{"formula": "orthorhombic AlKO₂", "case": "-1.6% isotropic strain within the (001) plane", "xc": "LDA", "me* [m_0]": 0.44}
{"formula": "orthorhombic AgC₂N₃", "sg": "#62", "case": "+2.4% biaxial (100) strain at constant perpendicular cell length", "xc": "r2SCAN", "remark": "doubtful", "me* [m_0]": 0.73}
{"formula": "C6H8N3S5Re", "sg": "P-1", "xc": "HSE06+D3(BJ)", "me* [m_0]": 2.94}
{"formula": "PbS", "sg": "P63mc", "case": "-2% biaxial strain in the (0001) plane", "experiment": "PbS (Fm-3m): electron mass = 0.16 m_e (300 K, n-type, 1-17e17 cm-3, apparent Faraday mass assuming spherical energy surfaces, Faraday rotation)", "xc": "rev-vdW-DF2", "me* [m_0]": 0.14}
{"formula": "monoclinic BaS₄Se₂Ta₂", "sg": "#8", "case": "1 GPa", "xc": "r2SCAN", "me* [m_0]": 1.14}
{"formula": "orthorhombic Bi₂Se₃", "sg": "#56", "experiment": "Bi2Se3 (trigonal, R-3m): electron mass = 0.15 m_e (density-of-states)", "xc": "PBEsol", "remark": "doubtful", "me* [m_0]": 0.37}
{"formula": "triclinic Hf₂In₄O₁₂Pb", "sg": "#1", "xc": "r2SCAN", "me* [m_0]": 0.32}
{"formula": "PbMg3SeTe3", "sg": "Pmm2", "xc": "r2SCAN", "me* [m_0]": 0.48}
{"formula": "rhombohedral BiCsLiTl", "sg": "#160", "xc": "LDA", "remark": "doubtful: the gap is so narrow that the bands may be inverted", "me* [m_0]": 0.24}
{"formula": "rhombohedral CdI₃Na", "sg": "#148", "case": "+1% isotropic strain within the (0001) plane", "xc": "r2SCAN", "me* [m_0]": 0.32}
{"formula": "orthorhombic GeMg₃S₂Se₂", "sg": "#65", "xc": "LDA", "me* [m_0]": 0.26}
{"formula": "CuH", "sg": "P63mc", "case": "+2.4% biaxial strain in the (0001) plane, other dimensions held", "xc": "PBEsol+D3", "remark": "doubtful", "me* [m_0]": 0.17}
{"formula": "orthorhombic GeMg₂O₄Pb", "sg": "#25", "xc": "HLE17", "me* [m_0]": 0.48}
{"formula": "half-Heusler RhSbTh", "xc": "r2SCAN", "me* [m_0]": 0.36}
{"formula": "wurtzite AlAs", "case": "-2% [0001] uniaxial strain", "experiment": "unstrained AlAs (F-43m): electron mass = 0.35 m_e (density-of-states, approximate)", "xc": "rSCAN", "me* [m_0]": 0.31}
{"formula": "trigonal ordered PbS₀.₅Se₀.₅", "sg": "#156", "xc": "PBEsol", "me* [m_0]": 0.27}
{"formula": "delafossite CuLaO₂", "sg": "#166", "case": "-1.6% isotropic strain within the (101̄0) plane", "xc": "r2SCAN+D4", "me* [m_0]": 0.69}
{"formula": "As2SnTeSe4", "sg": "P1", "xc": "OFR2", "remark": "doubtful", "me* [m_0]": 0.62}
{"formula": "Sr6TeS4Se", "sg": "C2/m", "case": "at 1.5 GPa", "xc": "SCAN", "remark": "doubtful", "me* [m_0]": 0.40}
{"formula": "monoclinic Cd₄GeO₈Si", "sg": "#10", "xc": "PBEsol", "me* [m_0]": 0.17}
{"formula": "O1-NiO₂", "xc": "LDA", "remark": "doubtful: it relaxed to a cell whose proportions differ from the given one's by over 8%", "me* [m_0]": 0.73}
{"formula": "14H-CSi", "experiment": "CSi (phase not stated): electron mass = 0.6 m_e", "xc": "PBEsol", "me* [m_0]": 0.46}
{"formula": "rhombohedral Cd₃HgSe₈Zn₄", "sg": "#160", "xc": "r2SCAN", "me* [m_0]": 0.08}
{"formula": "rhombohedral O₁₂WY₆", "sg": "#148", "case": "-1% [0001] uniaxial strain", "xc": "PBEsol", "remark": "doubtful", "me* [m_0]": 5.40}